First-principles data

| crystal | system | method | shortest bond length O-Zr [Å] | longest bond length O-Zr [Å] |
|---|---|---|---|---|
| bare m-ZrO2(-111) surface | surface O atom (bonded to 3 Zr; 0.9 Å below the surface's top heavy atom; one of 6 alike) | r2SCAN+rVV10 | 2.06 | 2.17 |